When an In atom (bonded to 6 O at 2.13 to 2.26 Å) in amorphous In-Ga-Zn-O (In:Ga:Zn = 4:1:1) (pristine structure from quench run 1) is calculated with r2SCAN with semicore states (remark: such values missed their lab check, which had only other elements; a learned potential made the glass), the quadrupole coupling C_Q of ¹¹⁵In is -172 MHz.
We ran CCSD(T)-corrected RPA+rSE//r2SCAN+rVV10 on EtSH adsorbed on Si(100)-(2×1), with one Cl on each dimer atom (adsorbed as the whole molecule, 0.85 per square nanometre) (remark: not checked against measurements) and found that its adsorption energy (negative if bound) is -0.27 eV.
When a freestanding HfO2 membrane with (111) faces and 5 cation layers, derived from the polar oIII polymorph (Pca2_1) (polar axis ∥ c, double-sided H2O adsorption at 5 per 45 Å² per face) is calculated with r2SCAN+rVV10 (remark: not checked against measurements; includes the effect of the field from its faces' net charge), the excess stress per face along the cell's 7.11 Å edge (positive if tensile) is -1.62 N/m, the excess stress per face perpendicular to the cell's 7.11 Å edge (positive if tensile) is -0.32 N/m and the magnitude of the shear excess stress per face along the cell's 7.11 Å edge is 0.42 N/m.
We ran r2SCAN on an O atom (bonded to 1 In, 1 Ga and 2 Zn; 3.59 Å from the defect) at interstitial H (charge -1; as H on metal; nearest metals In at 1.8 Å, In at 2.0 Å, Ga at 2.1 Å, In at 2.6 Å and In at 3.5 Å) in amorphous In-Ga-Zn-O (In:Ga:Zn = 4:2:3) (remark: not checked against measurements; a learned potential made the glass; usually not the lowest form at this charge; without the cell's charged background, about 0.2 eV higher per unit of positive charge; with the core hole its sign may differ) and found that its initial-state O 1s binding-energy shift (relative to its element's mean in the defect-free film) is 0.25 eV and its initial-state O 1s binding-energy shift (relative to the same atom without the defect) is -0.01 eV.
We ran r2SCAN on an O atom (bonded to 4 In; 2.85 Å from the defect) at interstitial H (charge -1; as H on metal; nearest metals Ga at 1.6 Å, Zn at 1.7 Å, In at 3.3 Å, Ga at 3.4 Å and In at 3.4 Å) in underdense amorphous InGaZnO4 of density 5.24 g/cm³ (remark: not checked against measurements; a learned potential made the glass; usually not the lowest form at this charge; without the cell's charged background, about 0.2 eV higher per unit of positive charge; with the core hole its sign may differ) and found that its initial-state O 1s binding-energy shift (relative to its element's mean in the defect-free film) is 0.35 eV and its initial-state O 1s binding-energy shift (relative to the same atom without the defect) is 0.02 eV.
When an O atom (bonded to 3 In; 3.03 Å from the defect) at an O vacancy (charge +2; the missing O was bonded to 3 In; nearest metals In at 2.4 Å, In at 2.6 Å, In at 2.8 Å, In at 3.8 Å and In at 3.9 Å) in In2O3 (amorphous) is calculated with HSE06 on r2SCAN geometries (remark: such values missed their lab check; a learned potential made the glass), the quadrupole coupling C_Q of ¹⁷O is 4.52 MHz.
We ran rev-vdW-DF2 on the band of the Si-O stretch of OH bonded to Si (mixed with the bend of OH bonded to Si; motion of the slab's own bonds; 4 modes per cell) at the reacting site before the step O-H* + Si(nPr)(OMe)3 → O-Si(nPr)(OMe)2* + MeOH on α-cristobalite SiO2(101) surface with 4.9 single silanol groups per nm² (cell area 1.6 nm²) and found that its mean length of the stretching bonds is 1.645 Å.
We ran HSE06 on a vacancy of Mg in MgO in Fm-3m (charge 0, spin 1, about D4h symmetry, nucleus: O with 6 Mg at 2.08 to 2.15 Å, 2.94 Å from the atom with the most spin, mean of 8 alike) (remark: HSE06, which gave the structure, may spread the hole too far) and found that its net p spin on the atom (in its PAW sphere) is 0.025 electrons.